1. Y<sub>2</sub>Sc<sub>2</sub>Si<sub>2</sub>C in I4/mmm: DFT-r2SCAN Y 4d PDOS at E<sub>F</sub> (states/eV/Y atom) 0.12, Sc 3d PDOS at E<sub>F</sub> (states/eV/Sc atom) 0.054, Si 3p PDOS at E<sub>F</sub> (states/eV/Si atom) 0.021, C 2p PDOS at E<sub>F</sub> (states/eV/C atom) 0.016
2. Ti2CrGe2 in P4/mbm: DFT-r2SCAN Ti 3d PDOS at E<sub>F</sub> (states/eV/Ti atom) 0.98, Cr 3d PDOS at E<sub>F</sub> (states/eV/Cr atom) 0.87, Ge 4s PDOS at E<sub>F</sub> (states/eV/Ge atom) 0.030, Ge 4p PDOS at E<sub>F</sub> (states/eV/Ge atom) 0.13
3. TbRh₃C in Pm3̄m: DFT-r2SCAN Tb 5d PDOS at E<sub>F</sub> (states/eV/Tb atom) 0.015, Rh 4d PDOS at E<sub>F</sub> (states/eV/Rh atom) 0.13, C 2p PDOS at E<sub>F</sub> (states/eV/C atom) 0.059
4. Mg4PdPtSi2 in P-6m2: DFT-r2SCAN Pd 4d PDOS at E<sub>F</sub> (states/eV/Pd atom) 0.15, Pt 5d PDOS at E<sub>F</sub> (states/eV/Pt atom) 0.15, Si 3p PDOS at E<sub>F</sub> (states/eV/Si atom) 0.44
5. Rb3Np2ZrS6 in C2/m: r2SCAN+rVV10 Np 6d PDOS at E<sub>F</sub> (states/eV/Np atom) 0.31, Np 5f PDOS at E<sub>F</sub> (states/eV/Np atom) 0.36, Zr 4d PDOS at E<sub>F</sub> (states/eV/Zr atom) 1.63, S 3p PDOS at E<sub>F</sub> (states/eV/S atom) 0.059
6. Y4Ga3 in R-3: DFT-r2SCAN Y 4d PDOS at E<sub>F</sub> (states/eV/Y atom) 0.79, Ga 4s PDOS at E<sub>F</sub> (states/eV/Ga atom) 0.025, Ga 4p PDOS at E<sub>F</sub> (states/eV/Ga atom) 0.37
7. Ba<sub>2</sub>Ca<sub>3</sub>Ag<sub>4</sub> in P2<sub>1</sub>/c: DFT-r2SCAN Ba 5d PDOS at E<sub>F</sub> (states/eV/Ba atom) 0.85, Ca 3d PDOS at E<sub>F</sub> (states/eV/Ca atom) 0.40, Ag 4d PDOS at E<sub>F</sub> (states/eV/Ag atom) 0.024
8. La<sub>2</sub>MgSnC in P4/mmm: DFT-r2SCAN La 5d PDOS at E<sub>F</sub> (states/eV/La atom) 0.14, La 4f PDOS at E<sub>F</sub> (states/eV/La atom) 0.042, Sn 5s PDOS at E<sub>F</sub> (states/eV/Sn atom) 0.002, Sn 5p PDOS at E<sub>F</sub> (states/eV/Sn atom) 0.10, C 2p PDOS at E<sub>F</sub> (states/eV/C atom) 0.26
9. Sr<sub>2</sub>GaSnBi in Pmmn: r2SCAN+rVV10 Bi 6p PDOS at E<sub>F</sub> (states/eV/Bi atom) 0.25
10. Ca8Au2Bi in C2/m: DFT-r2SCAN Ca 3d PDOS at E<sub>F</sub> (states/eV/Ca atom) 0.44, Au 5d PDOS at E<sub>F</sub> (states/eV/Au atom) 0.036, Bi 6s PDOS at E<sub>F</sub> (states/eV/Bi atom) 0.018, Bi 6p PDOS at E<sub>F</sub> (states/eV/Bi atom) 0.13
11. CrMn<sub>2</sub>As<sub>4</sub> in C2/m: DFT-r2SCAN Cr 3d PDOS at E<sub>F</sub> (states/eV/Cr atom) 0.46, Mn 3d PDOS at E<sub>F</sub> (states/eV/Mn atom) 0.19, As 4s PDOS at E<sub>F</sub> (states/eV/As atom) 0.024, As 4p PDOS at E<sub>F</sub> (states/eV/As atom) 0.29
12. Sc<sub>3</sub>Ru<sub>2</sub>RhSn<sub>3</sub> in P-62m: DFT-r2SCAN Sc 3d PDOS at E<sub>F</sub> (states/eV/Sc atom) 0.79, Ru 4d PDOS at E<sub>F</sub> (states/eV/Ru atom) 0.95, Rh 4d PDOS at E<sub>F</sub> (states/eV/Rh atom) 0.64, Sn 5s PDOS at E<sub>F</sub> (states/eV/Sn atom) 0.020, Sn 5p PDOS at E<sub>F</sub> (states/eV/Sn atom) 0.55
13. Sr<sub>3</sub>YNi<sub>2</sub>O<sub>8</sub> in Amm2: r2SCAN+U Sr 4d PDOS at E<sub>F</sub> (states/eV/Sr atom) 0.005, Y 4d PDOS at E<sub>F</sub> (states/eV/Y atom) 0.006, Ni 3d PDOS at E<sub>F</sub> (states/eV/Ni atom) 0.12, O 2p PDOS at E<sub>F</sub> (states/eV/O atom) 0.081
14. RbAgF3 in I4/mcm: DFT-r2SCAN Ag 4d PDOS at E<sub>F</sub> (states/eV/Ag atom) 0.62, F 2p PDOS at E<sub>F</sub> (states/eV/F atom) 0.16
15. Y<sub>2</sub>MnZnC in P4/mmm: DFT-r2SCAN Y 4d PDOS at E<sub>F</sub> (states/eV/Y atom) 0.81, Mn 3d PDOS at E<sub>F</sub> (states/eV/Mn atom) 0.47, Zn 3d PDOS at E<sub>F</sub> (states/eV/Zn atom) 0.014, C 2p PDOS at E<sub>F</sub> (states/eV/C atom) 0.11
16. MgMnInS<sub>4</sub> in Imma: DFT-r2SCAN Mn 3d PDOS at E<sub>F</sub> (states/eV/Mn atom) 0.35, In 5s PDOS at E<sub>F</sub> (states/eV/In atom) 0.001, In 5p PDOS at E<sub>F</sub> (states/eV/In atom) 0.014, S 3p PDOS at E<sub>F</sub> (states/eV/S atom) 0.18